compound; symmetry; case; functional; remark; result
monoclinic CoFe2Mn2; Cm, No. 8; +3.6% biaxial (001) strain at constant perpendicular cell length; PBEsol; doubtful; "density of states within about 0.2 eV of the Fermi level 1.431 states/eV per atom; spin polarisation near the Fermi level -12.04 %; largest spin moment on one atom 1.677 μB; energy relative to the unstrained cell 37.33 meV/atom; mean in-plane stress, positive in tension 14.76 GPa"
monoclinic Al2Ga2SiO8; C2/m, No. 12; -; MACE-MPA-0 (machine-learned potential); -; bulk modulus 172 GPa
hexagonal ordered W0.5Mo0.5S2; P-6m2, No. 187; -; LDA; -; volume 16.8 Å³ per atom
monoclinic InHf5N6; C2/m, No. 12; -; PBE; -; density of states within about 0.4 eV of the Fermi level 0.252 states/eV per atom
hexagonal Hg3Mg3As2P; P-6, No. 174; -; PET-OMat-S (machine-learned potential); -; elastic constant C44 5.45 GPa
Li2SrTa2O7; I4/mmm; -; PBEsol; -; energy of formation -2.89 eV per atom
trigonal Hf3S4Se2; P-3m1, No. 164; -; SevenNet-0+D3(BJ) (machine-learned potential); -; volume 22.2 Å³ per atom
tetragonal NiIrSr2O6; I4/m, No. 87; under 4 GPa; PBE; -; "density of states at the Fermi level 0.141 states/eV per atom; largest spin moment on one atom 1.665 μB"